Simulation summary

We ran r²SCAN+rVV10 on Sr4Ni (Cmce) and found that its volume-normalised absorption cross-section of a small spherical particle in water over 400–700 nm is 51 μm²/μm³ and its volume-normalised absorption cross-section of a small spherical particle in water over 700–1350 nm is 7.4 μm²/μm³.

When Sr2Au4Ge3Si (P-4m2) is calculated with r²SCAN, the volume-normalised absorption cross-section of a small spherical particle in water over 400–700 nm is 22 μm²/μm³ and the volume-normalised absorption cross-section of a small spherical particle in water over 700–1350 nm is 6.2 μm²/μm³.

When SnCuMg<sub>14</sub> (P-6m2) is calculated with r²SCAN, the volume-normalised absorption cross-section of a small spherical particle in water over 400–700 nm is 6.2 μm²/μm³ and the volume-normalised absorption cross-section of a small spherical particle in water over 700–1350 nm is 1.6 μm²/μm³.

We ran r²SCAN on Zn<sub>3</sub>Au<sub>4</sub>Ag<sub>2</sub> (C2/m) and found that its volume-normalised absorption cross-section of a small spherical particle in water over 400–700 nm is 22 μm²/μm³ and its volume-normalised absorption cross-section of a small spherical particle in water over 700–1350 nm is 1.6 μm²/μm³.